[harmonic transition-state theory on rev-vdW-DF2] reaction HCOOH* → HCO* + OH* on Ru(10-15) precovered with 2.4 Me-amd per nm², 1.69 nm² cell, Me-amd: N,N'-dimethylacetamidinate (remark: this method missed its lab check on clean surfaces' barriers; any barrier to entering the layer is left out): log10 of the reaction probability per collision from the gas (300 °C, if the layer doesn't block it) = -0.1